DFT results

We ran r²SCAN on SrPb₂SnTe₃S (space group Pm) (-1% axial strain in the [100] direction) and found that its hole eff. mass (directional harmonic avg.) is 0.150 m₀, its strain energy is 0.362 meV atom⁻¹ and its axial stress under uniaxial loading (tensile positive) is -0.326 GPa.
We ran GGA-PBEsol on BeP2 (space group P21/c) (at 10 GPa) and found that its mean atomic volume is 14.6 Å^3/atom.